{"formula": "GaN(10-10) with 1.0 × 10¹⁴ OH cm⁻² replaced by Br, starting from one OH per top Ga and one H per top N", "case": "reaction OH(surface) + HBr(g) → Br(surface) + H2O(g), 0.99 nm² surface cell", "xc": "r2SCAN+rVV10", "remark": "not checked against measurements", "mean ΔE_rxn from zero up to this coverage [eV]": -0.69}